Simulation summary

compound & space group & system & method & calculated band gap [eV] & measured \\
\hline
In$_6$GaAs$_7$ & #160 & (0001)-plane biaxial strain: -0.5% & GGA-PBE & 0.0 & - \\
K$_3$NaW$_2$O$_6$ & #147 & - & optB88-vdW & 2.1 & - \\
Pb3SnTe4 & P4/mmm & - & GGA-PBEsol & 0.4 & - \\
HfWVC3 & P-3m1 & P-3m1 order with 33% unlike pairs & r2SCAN+SOC & 0.0 & - \\
SnSi4C5 & I-4m2 & +1.5% biaxial strain in the (001) plane & GGA-PBE & 1.2 & - \\
Sn$_3$S$_2$Te & #164 & lattice fixed to that of Pb$_3$S$_2$Te & GGA-PBEsol & 0.0 & - \\
WMo$_3$Te$_8$ & #25 & +2% [100] uniaxial strain & HSE06@PBE & 1.1 & - \\
NaAsF$_6$ (sodium hexafluoroarsenate) & #225 & - & GGA-PBE & 4.4 & - \\
W$_3$MoSe$_6$Te$_2$ & #6 & (001)-plane biaxial strain: -2.4% & PW91 & 0.8 & - \\
CrF$_3$ (chromium(III) fluoride) & #167 & spin-polarized, FM & HSE & 4.1 & - \\
HfO$_2$ (hafnium oxide) & #164 & - & rev-vdW-DF2 & 4.6 & HfO2 (amorphous): band gap = 5.7 eV (electron energy loss spectroscopy) \\
chalcopyrite CuTlSe$_2$ & - & - & RPBE & 0.0 & - \\